- Ge2 La1 Mo2 O16 Y3 [C2], biaxially strained by +1.5% in the (010) plane: r2SCAN longest Ge bond length in the first coordination shell 1.800 Å, strain perpendicular to the (010) plane -1.225 %
- L10 NbIr, uniaxially strained by -2% along [001]: r2SCAN (remark: doubtful) E_strained − E_unstrained 7.571 meV atom⁻¹
- Ir2 Y1 Zn3 [P6/mmm]: PET-OMAD-S (machine-learned potential) mean atomic volume 16.3 A^3/atom
- As1 Ca1 Mg1 P1 Sr1 [Cmc2₁], biaxially strained by +3.6% in the (100) plane: DD-PBE0 computed band-gap energy 1.76 eV